Q: What does DFT-PBEsol give for GaAl2In2Sb5 (C2)?
A: The formation energy from the elements is -0.10 eV/atom.

Task: estimate the MS2 result for NaCl-type BaSe.
Answer: formation energy from the elements -2.22 eV/atom
When it is measured, the formation enthalpy is -89 kcal/mol, or -1.93 eV/atom (298.15 K).

Q: What does DFT (LDA) give for InGaNSb (R3m)?
A: The formation energy from the elements is -0.20 eV/atom.

Q: What does DFT-PBE give for MoTiN2 (P-6m2) (remark: doubtful: it includes the strain energy of another functional's geometry)?
A: The formation energy from the elements is -0.93 eV/atom.

Q: What does DFT-PBE give for Ti4H5 (P-42m)?
A: The formation energy from the elements is -0.40 eV/atom.

Task: estimate the PET-OMat-S+D3(BJ) (machine-learned potential) result for SnPt2S6 (P-3m1).
Answer: formation energy from the elements -0.50 eV/atom

Q: What does DFT (LDA) give for Cu2OSe (C2)?
A: The formation energy from the elements is -0.36 eV/atom.

Task: estimate the SevenNet-l3i5 (machine-learned potential) result for TaCrSe4 (Cmmm).
Answer: formation energy from the elements -0.50 eV/atom

Q: What does DFT-r2SCAN give for a 2D sheet of CdGaAlS4 (remark: doubtful: it includes the strain energy of another functional's geometry)?
A: The formation energy from the elements is -0.76 eV/atom.

Task: estimate the DFT-r2SCAN result for PbAg2Si (P63/mmc).
Answer: formation energy from the elements 0.58 eV/atom

Task: estimate the DFT (LDA) result for Sn3Si5 (R3m) (remark: doubtful: it includes the strain energy of another functional's geometry).
Answer: formation energy from the elements 0.14 eV/atom

Q: What does DFT-PBEsol give for Tl4C3 (R-3m)?
A: The formation energy from the elements is 1.57 eV/atom.

Task: estimate the PET-MAD-S 1.6 (machine-learned potential) result for Ag2ScAu (Fm-3m).
Answer: formation energy from the elements -0.28 eV/atom

Q: What does DFT (LDA) give for TlSe-type InTlS2?
A: The formation energy from the elements is -0.69 eV/atom.

Task: estimate the SevenNet-l3i5 (machine-learned potential) result for KBiSn2O6 (Amm2).
Answer: formation energy from the elements -1.51 eV/atom

Task: estimate the DFT (LDA) result for VHfS4 (P-3m1) (remark: doubtful: it includes the strain energy of another functional's geometry).
Answer: formation energy from the elements -1.40 eV/atom